Computed values

CsKNpCl6 in P-31c by HSE06 => calculated least direct gap 3.59 eV